With HISS, we obtain for interstitial H near the interface of Al2O3 on In0.5Ga0.5As(110) (0.3 Å into the amorphous Al2O3 from interface 2, the lower (110) face of In0.5Ga0.5As against Al2O3, bonded to 1 As at charge +1, bonded to 1 As at charge -1) (remark: one site in one model; includes a wider rearrangement of the stack; the same calculation in HSE06 missed its lab check) an effective correlation energy U (negative for negative-U behavior), charge state 0 of 0.36 eV.
Calculations on the oxygen vacancy (V_O) close to the interface of ZnO(11-20) with amorphous Al2O3 (5.3 Å into the amorphous Al2O3 from interface 2, at a site bonded to 3 Al) with HISS (remark: one site in one model; a nearby site is lower; a lower state of another sort isn't counted; not converged with the cell's size; a lower structure may be missing; the same calculation in HSE06 missed its lab check) yield an effective correlation energy U (negative for negative-U behavior), charge state +1 of -2.02 eV.
With TASK, we obtain for a vacancy on the Si site near the SiO2-on-4H-SiC(1-100) interface (5.6 Å into the 4H-SiC from interface 2, at a site bonded to 4 C) (remark: one site in one model; the same calculation in HSE06 missed its lab check) an effective correlation energy U (negative for negative-U behavior), charge state -2 of 0.45 eV and an effective correlation energy U (negative for negative-U behavior), charge state -3 of 0.54 eV.
With HSE06, we obtain for an O vacancy near the interface of SiO2 on Si0.5Ge0.5(001) at its own lattice constant (0.0 Å into the amorphous SiO2 from interface 1, at a site bonded to 2 Si) (remark: one site in one model; this method missed its lab check) an effective correlation energy U (negative for negative-U behavior), charge state -1 of -2.20 eV.
With HSE06, we obtain for oxygen interstitial defect in a-In-Ga-O, In/Ga = 1/1 (at a site where it rests at charge 0 as a peroxide ion, with O bonded to Ga at 1.90 Å, In at 2.18 Å, In at 2.53 Å, and O bonded to In at 2.13 Å, In at 2.43 Å) (remark: a learned potential made the glass; not checked against measurements, and a related check on crystals missed; a single hole may be bound too weakly; one site in one model; a lower form of another sort isn't counted) an effective U of the defect of -0.86 eV.
Calculations on an As vacancy near the interface of Al2O3 on In-terminated InAs(001) (8.2 Å into the InAs from interface 2, the lower cation-terminated (001) face of InAs against Al2O3, at a site bonded to 4 In) with HISS (remark: one site in one model; the same calculation in HSE06 missed its lab check) yield an effective correlation energy U (negative for negative-U behavior), charge state +2 of -0.51 eV, an effective correlation energy U (negative for negative-U behavior), charge state +1 of 1.03 eV and an effective correlation energy U (negative for negative-U behavior), charge state 0 of -0.19 eV.
With HSE06, we obtain for Ga on Si's site near the interface of amorphous SiO2 on amorphous InGaZnO4 (1.8 Å into the amorphous SiO2 from interface 2, at a site bonded to 4 O) (remark: one site in one model; involves a charge at which the stack's own anions bond to each other; not converged with the cell's size; this method missed its lab check) an effective correlation energy U (negative for negative-U behavior), charge state 0 of -0.11 eV.
With TASK, we obtain for a Ga vacancy near the interface of an Al2SiO5 layer on a GaN(0001) substrate (3.5 Å into the GaN from interface 1, the Ga face, (0001), of GaN against Al2SiO5, at a site bonded to 4 N) (remark: one site in one model; the defect moves or rebonds away from this site; includes a wider rearrangement of the stack; not converged with the cell's size; an unsure charge correction; the same calculation in HSE06 missed its lab check) an effective correlation energy U (negative for negative-U behavior), charge state +3 of 0.58 eV.
Calculations on an oxygen vacancy close to the interface between nitrided SiO2 and Si(001) (0.9 Å into the Si from interface 1, at a site bonded to 2 Si) with HSE06 (remark: one site in one model; this method missed its lab check) yield an effective correlation energy U (negative for negative-U behavior), charge state -1 of -1.47 eV.
With r²SCAN+rVV10, we obtain for a near-interface V_W in a-HfO2/1L WSe2 (3.2 Å into the monolayer WSe2 from interface 1, at a site bonded to 6 Se) (remark: one site in one model; the defect moves or rebonds away from this site; not converged with the cell's size; the same calculation in HSE06 missed its lab check) an effective correlation energy U (negative for negative-U behavior), charge state +3 of 0.43 eV.
With r2SCAN, we obtain for an H interstitial near the interface of fully strained In0.5Ga0.5As on InP(001) (3.1 Å into the In0.5Ga0.5As from interface 1, bonded to 1 As at charge +1, bonded to 1 Ga at charge -1) (remark: one site in one model; its depth differs with its charge; the same calculation in HSE06 missed its lab check) an effective correlation energy U (negative for negative-U behavior), charge state 0 of -0.54 eV.
Calculations on N replacing O near the interface of SiO2 on the polar GaN surfaces (5.8 Å into the amorphous SiO2 from interface 1, the Ga face, (0001), of GaN against SiO2, at a site bonded to 2 Si) with r2SCAN (remark: one site in one model; the same calculation in HSE06 missed its lab check) yield an effective correlation energy U (negative for negative-U behavior), charge state 0 of 2.19 eV.
With HISS, we obtain for oxygen interstitial defect in a-In-Ga-O, In/Ga = 1/5 (at a site where it rests at charge 0 as a peroxide ion, with O bonded to Ga at 2.00 Å, Ga at 2.02 Å, and O bonded to Ga at 1.86 Å, In at 2.52 Å) (remark: a learned potential made the glass; not checked against measurements, and a related check on crystals missed; a single hole may be bound too weakly; one site in one model; includes a lasting rearrangement of the glass) an effective U of the defect of -1.68 eV.
With r2SCAN, we obtain for V_O near an interface of HfO2/SiO2/Si(001) (4.6 Å into the amorphous HfO2 from interface 3, the second interface of SiO2 with HfO2, at a site bonded to 3 Hf) (remark: one site in one model; includes a wider rearrangement of the stack; not converged with the cell's size; a lower structure may be missing; the same calculation in HSE06 missed its lab check) an effective correlation energy U (negative for negative-U behavior), charge state +1 of -0.77 eV.
With HISS, we obtain for Se on Si's site near the interface of pseudomorphic Si0.75Ge0.25 on Si(001) (2.1 Å into the Si0.75Ge0.25 from interface 1, at a site bonded to 4 Si) (remark: one site in one model; the same calculation in HSE06 missed its lab check) an effective correlation energy U (negative for negative-U behavior), charge state +1 of 0.39 eV.
Calculations on nitrogen on the oxygen site near the interface of a-Al2O3 on a-InGaZnO4 (0.4 Å into the amorphous Al2O3 from interface 2, at a site bonded to 2 Al + 2 In) with HISS (remark: one site in one model; includes a wider rearrangement of the stack; not converged with the cell's size; an unsure charge correction; the same calculation in HSE06 missed its lab check) yield an effective correlation energy U (negative for negative-U behavior), charge state +4 of 1.22 eV and an effective correlation energy U (negative for negative-U behavior), charge state +3 of -0.84 eV.